Computed values

With harmonic transition-state theory on r2SCAN+rVV10//rev-vdW-DF2, we obtain for *CH₂CO + *O → *CHCO + *OH on Ru(101̄1) (remark: the same calculation in rev-vdW-DF2 missed its lab check on barriers) a log10 of the forward rate constant in s⁻¹ at 200 °C, per site at unit coverages of -1.0, a log10 of the forward rate constant in s⁻¹ at 300 °C, per site at unit coverages of 1.5, a log10 of the forward rate constant in s⁻¹ at 400 °C, per site at unit coverages of 3.3 and a 300 °C reverse rate constant per site at unit coverages, log10(k/s⁻¹) of 2.8. With harmonic transition-state theory on r2SCAN+rVV10//rev-vdW-DF2, we obtain for the dissociation step *CC(C)O → *CCO + *C on the (321) facet of Mo (remark: the same calculation in rev-vdW-DF2 missed its lab check on barriers) a base-10 logarithm of the forward reaction rate constant in s⁻¹ at 200 °C of 2.8, a base-10 logarithm of the forward reaction rate constant in s⁻¹ at 300 °C of 4.7, a base-10 logarithm of the forward reaction rate constant in s⁻¹ at 400 °C of 6.1 and a 300 °C reverse rate constant per site at unit coverages, log10(k/s⁻¹) of 0.9.